First-principles data

Within r²SCAN, hafnium incorporated on the aluminum sublattice (Hf(Al)) in α-Al2O3 (R-3c) (net spin 0 μB at charge -1 and 1 μB at charge -2) (remark: one charge would lose its carrier to a band; such values missed their lab check) is found to have a Franck–Condon shift dFC in charge state -1, from the geometry of charge state -2 of 1.49 eV, a Huang–Rhys factor S for relaxation in charge state -1 from the geometry of charge state -2 of 31, a ħΩ (charge -1, -1/-2 configuration coordinate) of 41 meV, a ħΩ (charge -2, -1/-2 configuration coordinate) of 36 meV and an emission linewidth at 0 K for hole capture by the -2 charge state of 0.68 eV.

Within ωB97X-D3(BJ), gaseous InH(NH2)2⁺ (doublet, cation of: diamidohydridoindium) is found to have a zero-point energy correction of 1.488 eV, a lowest harmonic frequency of 13 1/cm and a largest harmonic wavenumber of 3720 1/cm.

The etch step (*Si)3Si• + XeF2(g) → (*Si)3SiF + XeF(g) (the dangling bond taking F from XeF2) on F-terminated Si(111) with one F per top-layer Si atom (1.15 nm² cell) was studied in HSE06-D3(BJ)//r²SCAN+rVV10 (remark: this method missed its lab check on barriers; no saddle was found; semilocal DFT tends to lower or remove radicals' barriers; the barrier from the intact adsorbed state is unknown), where its overall activation barrier including product desorption (maximum energy increase from any state to a subsequent one) equals 0.14 eV.

The reaction Ru(EtCp)(NC4H4) → C11H12NRu* + H* (by C-H scission; Ru(EtCp)(NC4H4) = (ethylcyclopentadienyl)(pyrrolyl)ruthenium) at a full inhibitor layer of (dimethylamino)trimethylsilane (bound by SiMe3(NMe2) → SiC5H14N* + ½ H2; 1.9 per nm²) on Ru(0001) (clean surface) (1.57 nm² cell) was studied in r²SCAN+rVV10 (remark: not checked against measurements; the inhibitors move aside, over an unknown barrier), where its E(adsorbed products) − E(separated reactants) equals -0.85 eV.

Within HSE06 on r²SCAN geometries, a Ga atom (bonded to 4 O at 1.82 to 1.89 Å) in amorphous In-Ga-Zn oxide (In:Ga:Zn = 10:1:1) (defect-free, quenched sample 2) (remark: such values missed their lab check; a learned potential made the glass) is found to have a ⁷¹Ga NMR quadrupolar coupling parameter C_Q of 17.2 MHz.

an isolated neutral N–Mn atom pair (lowest electronic state found, the interaction energy over the bare nuclei's repulsion) was studied in scalar-relativistic r²SCAN (remark: not checked against measurements), where its screening function Φ(R = 0.125 Å) equals 0.431, its screening function Φ(R = 0.15 Å) equals 0.377, its screening function Φ(R = 0.2 Å) equals 0.288, its screening function Φ(R = 0.25 Å) equals 0.222, its screening function Φ(R = 0.3 Å) equals 0.175 and its screening function Φ(R = 0.35 Å) equals 0.142.

Within r²SCAN, interstitial hydrogen (H(i)) in wurtzite AlN (P63mc) (net spin 1 μB at charge 0 and 0 μB at charge -1) (remark: one charge is never the lowest (negative U); this method missed its lab check) is found to have a charge-state transition level (0/1−) referenced to the VBM of 1.87 eV and a charge-state transition level (0/1−) under the CBM of 3.03 eV.

The etch step (*O)3Si(OH) + H3PO4(g) → (*O)2Si(OH)(OPO(OH)2) + *OH (H3PO4 breaking the Si-O back bond) on (101)-oriented α-cristobalite SiO2 with 4.9 single surface silanol groups per square nanometer (1.63 nm² cell) was studied in r²SCAN+rVV10 (remark: not checked against measurements), where its adsorption energy ΔE_ads of the unreacted species (more negative = more strongly bound) equals -1.35 eV, its E(product) − E(separated reactants) equals -0.13 eV and its ΔE_rxn (separated reactants → product, best site found) equals -0.83 eV.

the aqueous half-reaction [MoO2F(OH)(H2O)2] + H⁺ + e⁻ ⇌ [MoOF(OH)2(H2O)2] was studied in LC-ωPBE-D3(BJ)/SMD//B3LYP-D4 with no outer waters (remark: the same calculation in ωB97M-V/SMD missed its lab check; the method's mean absolute error on like measurements is 0.44 V), where its standard-state reduction potential referenced to SHE equals 0.30 V.

Within DD-PBE0 on HSE06 geometries, a vacancy–vacancy defect pair (V(O)–V(Ga)) in beta-Ga2O3 (charge 0, spin 1/2, on the Ga site with 4 O at a mean 1.84 Å and the O site with 3 Ga at a mean 1.91 Å, about Cs symmetry, nucleus: Ga with 6 O at 1.96 to 2.03 Å, part of the defect, 3.67 Å from the atom with the most spin) (remark: the isotropic part lacks core polarization) is found to have a ⁶⁹Ga isotropic hyperfine coupling of -2.00 MHz and a ⁶⁹Ga anisotropic hyperfine parameter b (A∥ = a + 2b) of 0.39 MHz.

the Si-O bond-breaking step in wet etching of Hf silicate by aqueous OH⁻ (cluster model Si(OH)3-OHf(OH)3) (3 further explicit waters, etchant at 1 mol/L, associative path) was studied in LC-ωPBE-D3(BJ)/SMD//B3LYP-D4 (remark: this method missed its lab check; the change with temperature is unreliable; the metal has fewer neighbors than in many solids, so may react far more easily than its film; the metal may hold too few waters; forms with a further bridge, which can be much lower, were left out), where its log10(k_Eyring/s⁻¹) per bond at 80 °C with 1 mol/L etchant equals 0.9.

Within r²SCAN on HSE06 geometries, oxygen incorporated on the carbon sublattice (O(C)) in 4H-SiC (P63mc) (4H polytype, charge +1, spin 1/2, on the hexagonal site of C, about Cs symmetry, nucleus: C with 4 Si at 1.88 to 1.89 Å, 4.59 Å from the atom with the most spin) is found to have a net spin within the atom's Voronoi cell of 0.017 electrons.